First-principles data

GaAlAs2 in Cm, (010) surface, 10.1 Å film | DFT-PBEsol | conduction band minimum below the vacuum level: 4.47 eV
AlP, freestanding sheet | DFT-PBEsol | conduction band minimum below the vacuum level: 3.12 eV
InGaAsSb(11-20) slab in R3m, 8.8 Å thin film | RPBE | conduction band minimum below the vacuum level: 3.89 eV
LaCuOSe(100) slab in P4/nmm, 6.0 Å thin film | DFT-PBEsol | conduction band minimum below the vacuum level: 2.38 eV
SiO2(100) slab in Pna2_1, 10.2 Å thin film | DFT-PBEsol | conduction band minimum below the vacuum level: 4.55 eV; vs lab value: SiO2 (phase not stated): electron affinity = 0.9 eV
MoO2Br2 in Cc, freestanding sheet, 1-layer | DFT (LDA) | conduction band minimum below the vacuum level: 5.88 eV
SnGeSb4Te8, freestanding sheet | DFT-PBE | conduction band minimum below the vacuum level: 4.11 eV
Al6As5P(010) slab in Cm, 12.1 Å thin film | DFT (r2SCAN) | conduction band minimum below the vacuum level: 4.25 eV
AsSbSTe2, freestanding sheet, with +1.5% equibiaxial strain applied in the sheet plane | DFT-PBE (remark: doubtful) | conduction band minimum below the vacuum level: 4.97 eV
In3GaN4(010) slab in Cm, 6.9 Å thin film | SCAN | conduction band minimum below the vacuum level: 4.74 eV
ilmenite-type MgSnO3 in R-3, (0001) surface, 19.0 Å film | DFT-PBE | conduction band minimum below the vacuum level: 3.40 eV
Sc2AlN3(100) slab in Cmc2_1, 16.0 Å thin film | DFT-PBEsol | conduction band minimum below the vacuum level: 1.84 eV
In4TeSeS2 in Cm, freestanding sheet, 2-layer slab | HSE06@PBE (remark: doubtful) | conduction band minimum below the vacuum level: 4.11 eV
KBiS2(110) slab in P4/mmm, 17.8 Å thin film | DFT-PBEsol | conduction band minimum below the vacuum level: 4.20 eV
Sb2S2BrI, Se_I center in a sheet, dopant: Se, 16.7% | DFT-PBEsol (remark: doubtful) | conduction band minimum below the vacuum level: 5.47 eV
ZrSiC2(11-20) slab in P6_3mc, 6.7 Å thin film | HSE06@PBE | conduction band minimum below the vacuum level: 2.31 eV
BiSbSTe2(010) slab in C2/m, 4.2 Å thin film | DFT-PBE | conduction band minimum below the vacuum level: 3.68 eV
Ga2AlAsSb2(010) slab in Imm2, 8.6 Å thin film | hybrid DFT (HSE06) | conduction band minimum below the vacuum level: 3.69 eV
GeSi2 in P3m1, (11-20) surface, 3.9 Å film, hydrogen-capped | DFT (LDA) | conduction band minimum below the vacuum level: 3.16 eV
chalcopyrite CdGeAs2 in I-42d, (110) surface, 6.3 Å film | DFT (LDA) | conduction band minimum below the vacuum level: 4.98 eV
γ-GaSe, freestanding sheet, 1-layer | PBE+D3(BJ) | conduction band minimum below the vacuum level: 3.80 eV; vs lab value: GaSe (phase not stated): electron affinity = 3.35 eV
CdHgSe2(11-20) slab in P3m1, 8.7 Å thin film | PW91 | conduction band minimum below the vacuum level: 4.21 eV
Ga2PSb in P3m1, (11-20) surface, 8.1 Å film | DFT-PBEsol | conduction band minimum below the vacuum level: 3.95 eV
CdHgBe2S4(11-20) slab in P3m1, 9.3 Å thin film | HSE06@PBE | conduction band minimum below the vacuum level: 3.68 eV